Computed values

PBE predicts that a (111)-oriented slab of Fe (~8 Å thick) (remark: doubtful) has a D(E) averaged from about 0.2 eV below to about 0.2 eV above E_F of 2.330 states/eV per atom.

PBEsol predicts that a Bi_Si center in zincblende SiGe (site fraction 1/27) has an energy of substitution of 1.39 eV.

PBEsol+D3(BJ) predicts that a neutral V_O center (site 7 of 8) in Ge₂SnSiO₈ (space group P1) (36-atom supercell, referenced to the pure elements) (remark: doubtful: it includes the strain energy of another functional's geometry) has a formation energy of 3.38 eV.

PET-OMat-S (machine-learned potential) gives In₂Al₃Sb₅ (space group R3m) a formation enthalpy of -0.12 eV per atom.

PBE predicts that the Ga₄AlP₅(1 0 0) surface (space group Imm2) (7.8 Å slab) has a surface energy of 0.78 J m-2.

PBEsol+D3(BJ) gives the AuAg(112̄0) surface (space group P6̄m2) (4.4 Å slab) a WF of 4.95 eV.

HSE06 gives GaAl₃Sb₃As (space group Amm2) (remark: doubtful: it includes the strain energy of another functional's geometry) an energy relative to the composition-weighted average of GaAl₃As₄ and GaAl₃Sb₄ in their Amm2 forms of 37.34 meV/atom.

PBEsol predicts that CdZn₅S₄Se₂ (space group Cm) has an average distance between Se and its 4 nearest neighbours of 2.474 angstrom.